Simulation summary

rutile tin dioxide (No. 136), Mg_i defect, in the q = +2 charge state / HSE / nearest-neighbor Mg–O distance (2 O atoms) 1.89 Å / stretching force constant between magnesium and each of its 2 nearest oxygen atoms 10.2 eV/Å² / magnesium–oxygen separation for the 3rd to 6th closest neighbouring oxygen atoms 2.13 Å / radial force constant per pair for the 3rd to 6th shortest Mg–O distances 1.0 eV/Å²
Al(CH3CH(CH2)CH3)2Cl adsorbed on Al/Cu-terminated η2-CuAl(001) (axes b < c < a) / optB88-vdW//rev-vdW-DF2 (remark: the same calculation in rev-vdW-DF2 missed its lab check on binding energies) / adsorption free energy in the harmonic approximation at 200 °C and 10 Pa -0.70 eV / adsorption free energy in the harmonic approximation at 300 °C and 10 Pa -0.40 eV / adsorption free energy in the harmonic approximation at 400 °C and 10 Pa -0.10 eV
amorphous mixed oxide of indium, gallium and zinc in the atomic proportions 2:3:1, O atom (bonded to 2 In, 1 Ga and 1 Zn at 1.89 to 2.43 Å), defect-free quenched configuration #5 / r2SCAN with semicore states (remark: such values missed their lab check; a learned potential made the glass) / ¹⁷O quadrupole coupling constant (C_Q) -3.66 MHz
monoclinic zirconia (No. 14), C_O–Hf_Zr pair, charge +1, spin 1/2, on the O site with 3 Zr at a mean 2.09 Å, about C1 symmetry, nucleus: O with 1 C at 1.44 Å and 3 Zr at 2.23 to 2.24 Å, 1.44 Å from the atom with the most spin / HSE / spin-up minus spin-down p occupation in the atom's PAW sphere 0.046 electrons
low-cristobalite SiO2(101) bearing 4.9 OCH3/nm², one impact of a neutral 25 eV Ar atom, incident along the normal, aimed at a point 0.1 Å from the highest Si atom, on a line that passes 1.24 Å from H 1.9 Å above the top and 1.33 Å from C 0.8 Å above the top, slab at 0 K, at the moment of the greatest force on the projectile / r2SCAN+rVV10 on r2SCAN geometries (remark: not checked against measurements; one trajectory, not a mean) / PE vs. resting slab + distant projectile 6.81 eV
gas-phase reaction Ti(OH)(OMe)3 → Ti(OMe)3 + OH / PBE0-D3(BJ) (remark: not checked against measurements) / ΔS_rxn at 298 K and 1 bar 155 J/(mol K)
gas-phase formation of InClI2 and HCl from InCl2I and HI by protonolysis / r2SCAN-D4//ωB97X-D3(BJ) / enthalpy change of the reaction at 298 K -28.6 kJ mol⁻¹
ζ-niobium pentoxide, Au_Nb defect, each chemical potential set to the energy per atom of the pure element / rev-vdW-DF2 with HSE06 band edges (remark: not checked against measurements) / midgap formation energy 11.21 eV / favored charge state for the Fermi level at the gap center 0.00 e
excess Rh atom in non-crystalline SrTiO3, q = 0, mean over supercells / r²SCAN (remark: a learned potential made the glass) / Bader net charge q_B of Rh at the top of the migration barrier 0.08 e / total magnetization at the diffusion saddle point 1 Bohr magnetons / distance between Rh and the closest neighboring atom in the activated state of migration 2.02 Å / saddle-point strain energy of the amorphous network during migration 0.93 eV
interstitial H at the Σ5 (210)[001] symmetric tilt grain boundary in rock-salt TiN, ground-state interstitial site, Γ = 1/0.80 atoms/nm² / r²SCAN (remark: not checked against measurements) / energy change on segregation from an interstitial site in bulk TiN (negative if energetically favourable) -2.80 eV
GaAs(110) clean surface, reaction AsH2C(CH3)3(g) → AsHC(CH3)3* + H* (dissociative adsorption; AsHC(CH3)3 goes to the Ga atom and H to the As atom) at two bonded surface atoms (bare Ga and bare As), 1.35 nm² supercell / HSE06-D3(BJ)//r2SCAN+rVV10 (remark: r2SCAN+rVV10 missed its lab check on barriers) / activation barrier from the adsorbed state 1.28 eV / relative energy of the transition state (zero = separated reactants) 0.02 eV / reverse barrier 1.08 eV
vacuum-separated ZrO2 (-111) slab containing 6 cation layers and constructed from the monoclinic structure (space group P21/c), with 2 H2O taken up on each face, doped with 1 La for Zr and 1 interstitial H per 44 Å² cell, dopants in the middle layers / one-shot HSE06 on r2SCAN+rVV10 orbitals and geometries (remark: not checked against measurements) / dopant formation energy with H2O and hexagonal La2O3 as sources and monoclinic ZrO2 as sink 0.968 eV per La
HZO (HfZrO4) (No. 7), Si_Hf–v_O pair, polar orthorhombic phase, Hf and Zr in alternate (001) planes, charge -1, spin 1/2, on the O site with 2 Hf and 1 Zr at a mean 2.11 Å, about C1 symmetry, nucleus: Si with 2 O at 1.72 to 1.73 Å, part of the defect and with the most spin / PBEsol on HSE06 geometries / Voronoi spin population of the atom 0.408 electrons
bare Au(111) substrate, ordered monolayer of the amine C8H19N (R-NH2 → RNH2*, R = octyl), packing density 3.92 molecules/nm², 2 per supercell / optB88-vdW on rev-vdW-DF2 geometries (remark: not checked against measurements; noisy by about 0.05 eV; without the herringbone reconstruction) / bare-substrate work function 5.51 eV
cubic indium oxide, Ga_In–Mo_In pair, defect charge +2, S = 1/2, In positions (6 × O, d_avg = 2.19 Å) and (6 × O, d_avg = 2.19 Å), ~C1 point symmetry / r2SCAN on HSE06 geometries / integrated spin density summed over all Ga sites 0.00 electrons / integrated spin density summed over all In sites 0.04 electrons / integrated spin density summed over all Mo sites 0.80 electrons / integrated spin density summed over all O sites 0.16 electrons
reaction Ti(N(CH3)2)2Cl2* → Ti(N(CH3)2)2Cl* + Cl* on Al-terminated Al3Ti(110) precovered with 17.1 Al per nm², supercell area of 1.4 nm² / harmonic transition-state theory on optB88-vdW//rev-vdW-DF2 (remark: the same calculation in rev-vdW-DF2 missed its lab check on clean surfaces' barriers; may be too fast, as any rise to the separated fragments isn't counted) / log₁₀ of the forward rate constant k_f (s⁻¹) at 200 °C 10.1 / log₁₀ of the forward rate constant k_f (s⁻¹) at 300 °C 10.7 / log₁₀ of the forward rate constant k_f (s⁻¹) at 400 °C 11.1 / log10 of the reactive uptake coefficient per gas-surface collision at T = 300 °C -0.2
a shorted capacitor of wurtzite AlN (0001) between Ru(0001) electrodes, 8 cation planes thick, hcp Ru strained to fit the film, abrupt single-domain model, with 1/3 N removed for each outermost cation at its top interface, polarized away from the top interface / RPBE on r2SCAN+rVV10 geometries (remark: the same calculation in HSE06 missed its lab check) / electron Schottky barrier height with polarization pointing away from the interface 2.01 eV / n-type Schottky barrier with polarisation pointing towards the interface 2.77 eV / hole Schottky barrier height with polarization pointing away from the interface 2.35 eV / hole barrier Φ_h at the interface with positive bound polarization charge 1.59 eV
the reaction Al(Me-amd)Cl2* → AlCl2* + Me-amd* on Al-terminated NiAl(100), Me-amd: N,N'-dimethylacetamidinate / optB88-vdW//rev-vdW-DF2 (remark: this method puts whole depositions too far uphill) / ΔE_rxn (species adsorbed separately) 0.40 eV
wurtzite GaN (P63mc), Cd on Ga's site next to interstitial Be, charge +1 / r²SCAN (remark: such values missed their lab check) / N 1s E_B(defective) − E_B(pristine) in the initial-state picture for an atom 0.4 Å from the defect centre 0.55 eV / initial-state contribution to the N 1s XPS binding-energy shift from the pristine crystal, averaged over 2 atoms 3.0 Å from the defect centre 1.02 eV / N 1s E_B(defective) − E_B(pristine) in the initial-state picture for an atom 3.2 Å from the defect centre -0.22 eV / N 1s E_B(defective) − E_B(pristine) in the initial-state picture for an atom 3.3 Å from the defect centre 0.44 eV / initial-state contribution to the N 1s XPS binding-energy shift from the pristine crystal, averaged over 2 atoms 3.4 Å from the defect centre -0.29 eV / N 1s E_B(defective) − E_B(pristine) in the initial-state picture for an atom 4.6 Å from the defect centre 0.51 eV
ditungsten carbide (W2C) (No. 162), O_i defect, p(O2) = 1 bar, compound formation neglected / r²SCAN (remark: not checked against measurements; beyond the dilute limit, so only a formal value) / log10 of the oxygen solubility (atoms per host atom) at 100 °C 1.3 / log10 of the oxygen solubility (atoms per host atom) at 400 °C -1.5
amorphous Ga2O3, O atom (bonded to 3 Ga; 3.98 Å from the defect) at an O vacancy holding two H (charge 0; as two H on metals; the missing O was bonded to 3 Ga; nearest metals Ga at 1.8 Å, Ga at 1.9 Å, Ga at 2.0 Å, Ga at 2.8 Å and Ga at 3.2 Å) / LAK on r2SCAN geometries (remark: such values missed their lab check; a learned potential made the glass) / ¹⁷O quadrupole coupling constant (C_Q) 4.05 MHz
the reaction Ir(cyclo[CH2CHCHCHCHCH])(MeCp)* → Ir(MeCp)* + cyclo[CH2CHCHCHCHCH]* on Ir(100) / harmonic transition-state theory on rev-vdW-DF2 (remark: this method missed its lab check on barriers; the barrier may be too low, as DFT didn't follow the whole path) / log10 of the reverse rate coefficient in s⁻¹ per surface site at 300 °C, for unit coverages of the reacting species 0.4
amorphous mixed oxide of indium, gallium and zinc in the atomic proportions 1:4:1, O atom (bonded to 2 Ga and 1 Zn; 3.19 Å from the defect) at an O vacancy holding one H (charge -1; as H on metal; the missing O was bonded to 3 Ga and 1 Zn; nearest metals Ga at 1.5 Å, Ga at 1.8 Å, Zn at 2.2 Å, Ga at 2.4 Å and Zn at 3.4 Å) / HSE06 on r2SCAN geometries (remark: such values missed their lab check; a learned potential made the glass; it may ionize in a larger cell; metals trap two of the electrons, and in HSE06 such forms are almost never as stable as charge +1) / ¹⁷O quadrupole coupling constant (C_Q) 4.24 MHz
Ba-doped polar orthorhombic ZrO2 (Pca2₁) with Ba on 6.25% of cation sites and charge-compensating vacancies on 3.12% of O sites, (001) layer, 0% biaxial strain, one quasi-random Zr30Ba2O62 structure, lowest polarization-inversion path found with no constraint on the path, 32 formula units / r²SCAN (remark: not checked against measurements) / ferroelectric switching energy barrier 28.5 meV per formula unit